Simulation summary

- the reaction Ta(NH)I2* → TaI2* + NH* on N-terminated ε-TaN(10-11): harmonic transition-state theory on RPBE//rev-vdW-DF2 (remark: the saddle has no imaginary mode on a rigid slab) log10 of the forward rate constant in s⁻¹ (200 °C) 0.8, log10 of the forward rate constant in s⁻¹ (300 °C) 2.8, log10 of the forward rate constant in s⁻¹ (400 °C) 4.3, log10 of the backward rate constant in s⁻¹ (300 °C, per site at unit coverages) 8.0
- the reaction MoO2F* → MoO2* + F* on Mo(110) precovered with 16.9 Si per nm², 1.12 nm² cell: harmonic transition-state theory on rev-vdW-DF2 (remark: this method missed its lab check on clean surfaces' barriers; the surface itself rearranges; the layer rearranges into a higher form than its reference, and a lower one may exist; an adsorbed state may be short-lived; the barrier may be too high, as the path starts above the reactants' lowest state) log10 of the forward rate constant in s⁻¹ (200 °C) 6.3, log10 of the forward rate constant in s⁻¹ (300 °C) 7.5, log10 of the forward rate constant in s⁻¹ (400 °C) 8.3
- Al(acac)* → Al* + acac* on the Ir(111) surface, acac: acetylacetonate: harmonic transition-state theory on r²SCAN+rVV10//rev-vdW-DF2 (remark: the same calculation in rev-vdW-DF2 missed its lab check on barriers; DFT didn't follow the whole path) log10 of the forward rate constant in s⁻¹ (200 °C) -10.1, log10 of the forward rate constant in s⁻¹ (300 °C) -6.4, log10 of the forward rate constant in s⁻¹ (400 °C) -3.8, log10 of the backward rate constant in s⁻¹ (300 °C, per site at unit coverages) 7.6
- Ti(CH3)(NH2)Cl3(ads) → Ti(CH3)(NH)Cl3(ads) + H(ads) on TiN(100) with mixed N/Ti termination: harmonic transition-state theory on rev-vdW-DF2 (remark: this method missed its lab check on barriers) log10 of the forward rate constant in s⁻¹ (200 °C) 0.0, log10 of the forward rate constant in s⁻¹ (300 °C) 2.2, log10 of the forward rate constant in s⁻¹ (400 °C) 3.8, log10 of the backward rate constant in s⁻¹ (300 °C, per site at unit coverages) 8.4
- the reaction CH3C(CH)OH* → CH3C(C)OH* + H* on Ru(0001): harmonic transition-state theory on r²SCAN+rVV10//rev-vdW-DF2 (remark: the same calculation in rev-vdW-DF2 missed its lab check on barriers) log10 of the forward rate constant in s⁻¹ (200 °C) 11.7, log10 of the forward rate constant in s⁻¹ (300 °C) 12.1, log10 of the forward rate constant in s⁻¹ (400 °C) 12.4, log10 of the backward rate constant in s⁻¹ (300 °C, per site at unit coverages) 6.7
- the reaction RhCp(CO)2* + H* → Rh(CO)2* + CpH* on Rh(111): harmonic transition-state theory on optB88-vdW//rev-vdW-DF2 (remark: the same calculation in rev-vdW-DF2 missed its lab check on barriers; the path may rise further; only an estimate, as no saddle converged) log10 of the forward rate constant in s⁻¹ (200 °C, per site at unit coverages) 8.5, log10 of the forward rate constant in s⁻¹ (300 °C, per site at unit coverages) 9.1, log10 of the forward rate constant in s⁻¹ (400 °C, per site at unit coverages) 9.6, log10 of the backward rate constant in s⁻¹ (300 °C, per site at unit coverages) 9.7
- CH3CH(a) → CH2CH(a) + H(a) on the Al-terminated (001) face of θ-CuAl2: harmonic transition-state theory on optB88-vdW//rev-vdW-DF2 (remark: the same calculation in rev-vdW-DF2 missed its lab check on barriers) log10 of the forward rate constant in s⁻¹ (200 °C) -1.8, log10 of the forward rate constant in s⁻¹ (300 °C) 0.7, log10 of the forward rate constant in s⁻¹ (400 °C) 2.4, log10 of the backward rate constant in s⁻¹ (300 °C, per site at unit coverages) 1.2
- AlHBr2* dissociation to AlBr2* + H* at the (110) surface of tungsten: harmonic transition-state theory on RPBE//rev-vdW-DF2 log10 of the forward rate constant in s⁻¹ (200 °C) 11.5, log10 of the forward rate constant in s⁻¹ (300 °C) 11.9, log10 of the forward rate constant in s⁻¹ (400 °C) 12.1, log10 of the reaction probability per collision from the gas (300 °C) 0.0